Calculated properties

Mo(110)-(2×1) with 0.5 ML of O in threefold hollow sites, surface Mo atom (bonded to 2 O and 10 Mo, and to Cl of the adsorbate; 1.1 Å below the adsorbate-free surface's top heavy atom) beside intact adsorbed AlMe2Cl, 0.89 nm⁻² coverage by r²SCAN ΔSCF on r²SCAN+rVV10 geometries (remark: its lab check passed, but had no case like this; at best metastable, as a reacted form is lower) → Mo 3d5/2 core-level binding energy (CLBE, Fermi-level reference, aligned to one measured peak) 228.33 eV, Mo 3d5/2 CLS relative to the substrate component 0.43 eV, initial-state contribution to the substrate-referenced molybdenum 3d5/2 binding-energy shift 0.53 eV, Mo 3d5/2 final-state shift vs. the substrate line -0.10 eV